DFT results

At the transition-state theory on HSE06-D3(BJ)//r2SCAN+rVV10 level, the etch step Cl2(g) → Cl (on its neighbour Ge) + Cl (on the site's own Ge), with the surface's Ge-Ge (the named bond) parted (the first reaction of Cl2 near the Ge-Ge back bond of (*Ge)2GeF2; once the site has reacted with 1 F2) on Ge(111) with one F on each top Ge atom (1.25 nm² slab cell) (remark: r2SCAN+rVV10 missed its lab check on barriers; an adsorbed atom starts beneath the surface; another bond may react more easily) shows a log10 of the rate of passing over the activation barrier in s⁻¹ per available site, gas reactant at 1 Torr, 25 °C of -11.3, a log10 of the rate of passing over the activation barrier in s⁻¹ per available site, gas reactant at 1 Torr, 250 °C of -5.4, a log10 of the rate of passing over the activation barrier in s⁻¹ per available site, gas reactant at 1 Torr, 600 °C of -2.1, a lg(k/s⁻¹) at 25 °C, reactant already adsorbed of -4.3 and a lg(k/s⁻¹) at 250 °C, reactant already adsorbed of 2.7. According to PBEsol ΔSCF on HSE06 geometries, an Al atom (bonded to 1 H at 1.61 Å and 3 O at 1.71 to 1.80 Å; bonded to the added H; 4.3 Å into the amorphous Al2O3 from the interface at the Ga face (0001) of GaN) at interstitial H (charge -1; 3.3 Å into the amorphous Al2O3 from the interface at the Ga face (0001) of GaN) in a stack of GaN(0001)–Al$_{2}$O$_{3}$ interface structure (remark: atoms' shifts narrowly missed their lab check; one small model of the interface; the glass has partly ordered; includes a wider rearrangement of the stack; the frozen core made Al's shifts 12% off in test molecules) has an Al 2p binding energy shift with respect to the same atom without the defect of -0.53 eV, an initial-state term of ΔE$_{B}$(Al 2p) relative to the same atom in the defect-free model of -0.38 eV and a final-state contribution to the Al 2p core-level shift relative to the same atom without the defect of -0.15 eV. At the r2SCAN level, Hf-site Si next to Hf-site Si (Si$_{Hf}$–Si$_{Hf}$) in monoclinic HfO$_{2}$ (total magnetization (μB): 0 for q = -2, 1 for q = -3, metastable minimum for q = -2) (remark: a lower electronic state was found; one charge is never the lowest (negative U); the pair isn't bound at some charges; one charge would lose its carrier to a band; from an extrapolated curve; such values missed their lab check) shows a Franck–Condon shift d$_{FC}$ in charge state -3, from the geometry of charge state -2 of 1.73 eV. At the harmonic transition-state theory on optB88-vdW//rev-vdW-DF2 level, acac_ad + HCOOH_ad → Hacac_ad + HCOO_ad on the (111) surface of Cu (Hacac: acetylacetone (enol), acac: acetylacetonate) (remark: the same calculation in rev-vdW-DF2 missed its lab check on barriers; no saddle, as the path falls straight to the products) shows a log10 of the forward rate constant in s⁻¹ at 200 °C, per site at unit coverages of 11.0, a log10 of the forward rate constant in s⁻¹ at 300 °C, per site at unit coverages of 10.9, a log10 of the forward rate constant in s⁻¹ at 400 °C, per site at unit coverages of 10.8 and a log10 of the reverse rate constant in s⁻¹ at 300 °C, per site at unit coverages of 6.8.